Calculated properties

Calculations on Mo(CO)6 adsorbed on a full inhibitor layer of hexafluoroacetylacetone (enol) (bound by Hhfac → C5HO2F6* + ½ H2; 2.6 per nm²) on clean molybdenum (110) surface (surface cell area 1.54 nm²) with r2SCAN+rVV10 yield a smallest separation between an O atom of the molecule and an F atom of an inhibitor of 2.86 Å, a Δz of the precursor's Mo from the undisturbed layer's top heavy atom, positive above it of 2.1 Å and a net Bader charge on the adsorbed molecule of 0.02 e.